{"formula": "amorphous ternary oxide containing indium and gallium in a mole ratio of 2 to 1", "case": "O atom (bonded to 3 In and 1 Ga; 3.85 Å from the defect) at interstitial H (charge -1; as H on metal; nearest metals In at 1.8 Å, In at 2.2 Å, In at 2.5 Å, In at 3.0 Å and In at 3.2 Å)", "xc": "r²SCAN", "remark": "not checked against measurements; a learned potential made the glass; usually not the lowest form at this charge; includes a lasting rearrangement of the glass; without the cell's charged background, about 0.2 eV higher per unit of positive charge; with the core hole its sign may differ", "O 1s BE shift (initial state only) vs. mean O BE of the defect-free film [eV]": 0.79, "ΔEB(O 1s, initial state) with respect to the same site in the defect-free cell [eV]": 0.22}
{"formula": "amorphous ternary oxide containing indium and zinc in a mole ratio of 1 to 3", "case": "O atom (bonded to 4 Zn; 2.99 Å from the defect) at interstitial H (charge -1; as a hydroxyl; nearest metals Zn at 2.4 Å, In at 2.5 Å, Zn at 2.6 Å, In at 2.6 Å and Zn at 2.8 Å)", "xc": "LAK on r²SCAN geometries", "remark": "such values missed their lab check; a learned potential made the glass; metals trap two of the electrons, and in HSE06 such forms are almost never as stable as charge +1; includes a lasting rearrangement of the glass", "C_Q(¹⁷O) [MHz]": 2.20}
{"formula": "substrate-free alpha-Al2O3 film (R-3c corundum) with (01-12) orientation and 8 layers of cations", "case": "planes indexed using lattice constants 4.8, 4.8, 13.0 Å, after adsorption of 1 NH3 on each face of the 24 Å² cell", "xc": "r²SCAN+rVV10", "remark": "not checked against measurements", "average bond length d_avg in cation layer 1 from the surface (mean of both sides of the slab) [angstrom]": 1.882, "average bond length d_avg in cation layer 2 from the surface (mean of both sides of the slab) [angstrom]": 1.908, "average bond length d_avg in cation layer 3 from the surface (mean of both sides of the slab) [angstrom]": 1.894, "average bond length d_avg in cation layer 4 from the surface (mean of both sides of the slab) [angstrom]": 1.899}
{"formula": "SiF3CH3 adsorbed on Si-terminated PtSi(011) (axes b < a < c)", "xc": "r²SCAN+rVV10//rev-vdW-DF2", "remark": "the same calculation in rev-vdW-DF2 missed its lab check", "adsorbate binding energy (negative = attractive) [eV]": -0.34, "E_f (vs. CH4(g), SiH4(g), HF(g), H2(g)) [eV]": -4.46}
{"formula": "Sc-substituted polar orthorhombic HfO2 with Sc on 6.25% of cation sites and 1.56% of the O sites vacant to compensate it", "case": "(111) film, +3% biaxial strain, Hf30Sc2O63 SQS cell, single domain, axis 1 = long axis, axis 3 ∥ P (fluorite reference)", "xc": "GGA-PBEsol", "remark": "not checked against measurements", "elastic stiffness constant C11 [GPa]": 216, "elastic stiffness constant C22 [GPa]": 347, "elastic stiffness constant C33 [GPa]": 356, "elastic stiffness constant C23 [GPa]": 96, "elastic stiffness constant C13 [GPa]": 46, "elastic stiffness constant C12 [GPa]": 67}
{"formula": "H-saturated Si(100)-2×1 (two H per dimer, one on each Si)", "case": "band of the rock of CH3 bonded to Si (mixed with the antisymmetric Si-C stretch of CH3 bonded to Si; the 3rd highest in wavenumber of 3 such; 3 modes per cell) at the reacting site after the step Si-H* + SiMe3Cl → Si-SiMe3* + HCl, slab model with a cell area of 1.2 nm²", "xc": "GGA-PBEsol", "remark": "not checked against measurements; the product may have lower forms; rough, from few k-points", "infrared intensity per cell, sum of the two in-plane polarizations [km/mol]": 23}
{"formula": "ZnEt2 adsorbed on bare α-MoO3(010)", "case": "coverage 0.77 per nm², reacted: split into Zn (on O) and C4H10 (unbound), 2 Zn-C bonds opened and 1 C-C bond formed", "xc": "RPBE-D3//r²SCAN+rVV10", "remark": "not checked against measurements; electrons probably enter the slab's conduction band, so it's sensitive to the cell and method; other products may be lower", "reaction energy for chemisorption from the gas, with reaction at the surface (negative = exothermic) [eV]": -1.71}
{"formula": "P21/c Hf0.5Zr0.5O2 with 6.25% of the cations replaced by Ge", "case": "+1% biaxial strain relative to the polar phase's (001) plane, lowest-energy orientation for this phase, one Hf15Zr15Ge2O64 SQS cell", "xc": "r²SCAN+rVV10", "effective number of nearest neighbors of O": 3.3, "average bond distance of O to its bonded neighbors [angstrom]": 2.106}
{"formula": "atomic H adsorbed on Ru(10-15) precovered with 1.8 PhEt per nm²", "case": "1.69 nm² cell, PhEt: ethylbenzene", "xc": "rev-vdW-DF2", "remark": "this method missed its lab check on clean surfaces; the clean surface's cell may differ in width", "coverage-induced change in adsorption energy from the clean surface (positive if weaker) [eV]": 0.00}
{"formula": "layered Ruddlesden-Popper perovskite Ca3Hf2O7", "case": "stress-free, space group Cmc21", "xc": "r²SCAN+rVV10", "remark": "not checked against measurements", "average length of the bonds to calcium [angstrom]": 2.387, "smallest nearest-neighbor distance around Ca [angstrom]": 2.248, "effective number of neighbours coordinating calcium": 5.7, "maximum displacement of calcium atoms from their ideal sites [angstrom]": 0.41, "average length of the bonds to hafnium [angstrom]": 2.082, "smallest nearest-neighbor distance around Hf [angstrom]": 2.058}
{"formula": "non-crystalline In–Ga–Zn oxide with [In]:[Ga]:[Zn] = 1:1:2", "case": "Zn atom (with a share of the trapped electrons; neighbours O at 1.94, 1.96 and 2.16 Å; nearest metal Zn at 2.53 Å; 2.77 Å from the defect) at interstitial H (charge -1; as a hydroxyl; nearest metals Ga at 2.5 Å, Zn at 2.8 Å, In at 2.9 Å, Ga at 3.0 Å and Zn at 3.3 Å)", "xc": "LAK ΔSCF on r²SCAN geometries", "remark": "not checked against measurements; a learned potential made the glass; metals trap two of the electrons, and in HSE06 such forms are almost never as stable as charge +1; includes a lasting rearrangement of the glass; without the cell's charged background, about 0.2 eV higher per unit of positive charge", "Zn 2p binding energy relative to the average for zinc in the defect-free film [eV]": 0.15}
{"formula": "2H-WSe2", "sg": "P63/mmc", "case": "N on Se's site next to a vacancy of Se, 2H polytype, at the measured lattice, charge -1, atom: N with 3 W at 1.99 to 2.05 Å, part of the defect", "xc": "HSE06 ΔSCF on r²SCAN geometries", "remark": "such values missed their lab check; the ground state's spin is unsure", "N 1s XPS chemical shift vs. N on the Se site (q = -1) [eV]": 0.13}
{"formula": "CoSi2(001)/t-HfO2(100)/CoSi2(001) capacitor (P42/nmc film, Si-terminated electrodes) under short-circuit boundary conditions", "case": "8 cation planes thick, clamped to the polar phase's lattice, pseudocubic indices, fourfold axis in the plane along the polar phase's long axis, fluorite-type CoSi2 strained to fit the film, abrupt single-domain model", "xc": "RPBE on r²SCAN+rVV10 geometries", "remark": "the same calculation in HSE06 missed its lab check; the electrode is strained by up to 5.6%; the film's middle turned polar", "conduction band offset from the electrode Fermi level, mean of both interfaces [eV]": 1.90, "mean Schottky barrier for holes at the two interfaces [eV]": 2.67}
{"formula": "Li2Ga", "sg": "Cmcm", "case": "structure optimized with r2SCAN, axes chosen so that b > a > c", "xc": "r²SCAN + SOC + Boltzmann transport with a constant mean free path", "remark": "the same calculation in r2SCAN missed its lab check; a component's sign depends on the scattering that is assumed", "ordinary low-field Hall coefficient RH for B ∥ a at 295 K (negative for electrons) [×10⁻¹⁰ m³/C]": 3.00, "weak-field ordinary Hall coefficient at 295 K with the magnetic field along the b axis [×10⁻¹⁰ m³/C]": 1.23, "normal Hall coefficient at 295 K in a weak magnetic field parallel to c (negative for n-type conduction) [×10⁻¹⁰ m³/C]": -0.255, "directional mean of the ordinary Hall coefficient for ωcτ ≪ 1 at 295 K (RH < 0 for electrons) [×10⁻¹⁰ m³/C]": 1.32}
{"formula": "GaN (wurtzite), Zn content 25% and Si content 25% of cation sites", "case": "zero stress, one Ga24Zn12Si12N48 special quasirandom structure (SQS)", "xc": "GGA-PBEsol", "remark": "the same calculation in r2SCAN+rVV10 missed its lab check", "high-frequency relative permittivity ε∞ perpendicular to c": 5.73, "electronic contribution-only relative permittivity ε∞,33, 3 ∥ c": 5.92}
{"formula": "scission of surface-bound CHCHC into surface-bound CHC and CH on Ni(111)", "xc": "r²SCAN+rVV10//rev-vdW-DF2", "remark": "the same calculation in rev-vdW-DF2 missed its lab check", "activation barrier relative to the adsorbed reactant [eV]": 0.89}